[HSE06] chalcopyrite ZnSiN2(110), outermost layer N, subsurface ZnSi, from the bulk band edges: electron affinity = 2.52 eV
[r²SCAN] orthorhombic perovskite BaPuO3(100), outermost layer 2 O, subsurface BaO: outer atoms move out from slab middle (O) = -0.51 Å
[r²SCAN] ordered ScPt2Ga0.5Al0.5(10-10) in P-3m1, outermost layer a half layer of GaAl, subsurface ScPt2: work function = 4.01 eV
[r2SCAN+rVV10 with HSE06 band edges] PtO2 in P63mc, carbon at the oxygen position, Wyckoff position 2b at (1/3, 2/3, 0.39) (remark: further charges may be stable): transition level above valence band (0/-1) = 2.21 eV, transition level below conduction band (0/-1) = 0.83 eV
[r²SCAN] Zr5Sn3Se in P63/mcm, (10-10) surface, ending in Zr over Zr and Sn: work function = 3.54 eV
[r2SCAN+U] SrV4O9(001) in P4/n, outermost layer Sr, subsurface 4 O and 4 V: computed gap at face = 1.98 eV
[r2SCAN+rVV10 with HSE06 band edges] CaLaAgTe3 in P21/m, yttrium at the calcium position: transition level above valence band (+1/0) = 1.23 eV, transition level below conduction band (+1/0) = 0.02 eV
[HSE06] Ba2GaGeN in P21/m, germanium antisite on the gallium site: transition level above valence band (+1/0) = 0.38 eV, transition level below conduction band (+1/0) = 0.00 eV
[HSE06] CaMnSn in P4/nmm, (101) surface, ending in Sn over Mn, from the bulk band edges: electron affinity = 4.13 eV
[DD-RSH-CAM] clinopyroxene ZnSiO3, silicon antisite on the zinc site, Wyckoff 4e, x = 0, y = 0.77, z = 0.25 (remark: further charges may be stable): transition level above valence band (+2/0) = 6.43 eV, transition level below conduction band (+2/0) = 1.39 eV
[HSE06] ordered Ga0.75Al0.25N in P-43m, magnesium at the gallium position (remark: further charges may be stable): transition level above valence band (0/-1) = 0.42 eV, transition level below conduction band (0/-1) = 3.21 eV
[r2SCAN+rVV10] Sn3O4 in P21/c: energy above hull = 25 meV/atom, cohesive energy = 4.76 eV/atom, density = 6.18 g/cm³, formation energy with spin-orbit coupling = -1.640 eV/atom